DFT results

Compound; System; Functional; Remark; ⁹¹Zr dipolar hyperfine term T (A∥ = a_iso + 2T) [MHz]
monoclinic ZrO2; Nb–N defect pair (Nb(Zr)–N(O)), charge +1, spin 1/2, on the O site with 3 Zr at a mean 2.09 Å, about C1 symmetry, nucleus: Zr with 6 O at 2.06 to 2.25 Å and 1 N at 2.19 Å, 2.19 Å from the atom with the most spin; PBEsol on HSE06 geometries; "hardly checked against measurements for such a metal; this charge is never the stable one; the isotropic part lacks core polarization"; -1.08